Cu<sub>3</sub>Ag<sub>2</sub>Sn [No. 38] | PET-OMAD-S (machine-learned potential) (remark: without LO-TO splitting) | highest phonon wavenumber at q = 0 (without LO–TO splitting): 192 cm^-1
Cs<sub>2</sub>MoI<sub>3</sub>Br<sub>3</sub> [No. 164], +2% biaxial strain in the (0001) plane, other dimensions held | PET-OMat-S (machine-learned potential) | energy difference ΔE with respect to the unstrained lattice: 2.246 meV/atom | average in-plane stress (tensile positive): 0.394 GPa
Hf3Mn5Zn2 [Amm2] | PBEsol (remark: doubtful) | atomic volume: 14.1 Å3/atom
RhCo<sub>7</sub> [No. 225] | RPA@PBEsol (remark: doubtful: it includes the strain energy of another functional's geometry) | formation energy: 0.03 eV atom⁻¹